Calculated properties

a UAg2Tl2Se4(010) slab (space group C2/m) (8.3 Å thick film) was studied in PBEsol, where its ionisation energy equals 4.18 eV.

Within r2SCAN, a cubic BAs(110) slab (space group F-43m) (22.0 Å thick film) is found to have an ionisation energy of 5.25 eV.

Te substituting for Br in a sheet of ScBr3 (1 in 24) was studied in r2SCAN, where its ionisation energy equals 6.66 eV.

Within HSE06, a Cd6S2Se3Te(10-10) slab (space group P31m) (12.9 Å thick film) is found to have an ionisation energy of 6.26 eV.

The O_Cl defect (next to 1 Mg and 2 Mn) in a sheet of Mg2MnCl6 (substituted fraction x = 1/18) was studied in HSE06 (remark: doubtful), where its ionisation energy equals 7.34 eV.

Within PBEsol, the neutral V_Zr defect in a sheet of ZrSHBr (supercell size: 48 atoms) (remark: doubtful) is found to have an ionisation energy of 5.08 eV.

a K2NaNbSe4(100) slab (space group I-42m) (12.0 Å thick film) was studied in HISS, where its ionisation energy equals 6.45 eV.

an Y2NiF8(110) slab (space group C2/m) (11.0 Å thick film) was studied in HSE03, where its ionisation energy equals 7.63 eV.